[optB88-vdW//rev-vdW-DF2] BH3(ads) → BH2(ads) + H(ads) on acetylacetonate-covered Rh(211) (1.7 ligands/nm²), 1.78 nm² cell, acac: acetylacetonate (remark: the same calculation in rev-vdW-DF2 missed its lab check on clean surfaces' barriers): activation energy from the adsorbed reactant = 0.17 eV
[optB88-vdW//rev-vdW-DF2] the reaction CH3CH2I* → C2H5* + I* on Ru(0001) precovered with 4.9 C2H5 per nm², 1.02 nm² cell (remark: the same calculation in rev-vdW-DF2 missed its lab check on clean surfaces' barriers; the layer has a lower arrangement that the search missed; the program warned about an electronic state; the search may have missed a lower arrangement of the layer): activation energy from the adsorbed reactant = 0.38 eV, reverse Ea relative to isolated adsorbed products = 1.91 eV, transition-state destabilisation relative to the clean surface, both energies referenced to the gas (positive = less stable) = 0.76 eV
[optB88-vdW//rev-vdW-DF2] reaction Ru(Me-amd)2(CO)2* → Ru(CH3NC(CH3)NCH2)(Me-amd)(CO)2* + H* on Al-terminated RuAl(100) precovered with 2.5 CH3 per nm², 1.61 nm² cell, Me-amd: N,N'-dimethylacetamidinate (remark: the same calculation in rev-vdW-DF2 missed its lab check on clean surfaces' barriers; the barrier may be far too high, as the path may not begin at the reactant's lowest pose): activation energy from the adsorbed reactant = 1.71 eV
[RPBE//rev-vdW-DF2] the reaction N2H4* → 2 NH2* on Ir(111) precovered with 2.5 Me-amd per nm², 1.61 nm² cell, Me-amd: N,N'-dimethylacetamidinate: activation energy from the adsorbed reactant = 0.63 eV, reverse Ea relative to isolated adsorbed products = 1.71 eV